DFT results

The recoil ejection of SiH from the surface of pristine Si(100) in the p(2×2) buckled-dimer reconstruction after an uptake of 3.4 H atoms nm⁻² (SiH group with 3 Si–Si bonds to the solid and its Si at 1.39 Å below the outermost atom, launched as a whole with 9.649 eV along the outward normal, 1.18 nm² surface cell, T = 0 K, single trajectory) was studied in r2SCAN molecular dynamics, where its greatest force pulling the SiH back equals 4.69 eV/Å, its rise of the SiH at the greatest force equals 1.14 Å, its angle of its flight from the normal (as the SiH comes clear) equals 44 degrees, its kinetic energy of its lateral motion (as the SiH comes clear) equals 0.60 eV, its kinetic energy of its rotation and vibration (as the SiH comes clear) equals 0.29 eV and its kinetic energy of the slab (as the SiH comes clear) equals 0.66 eV.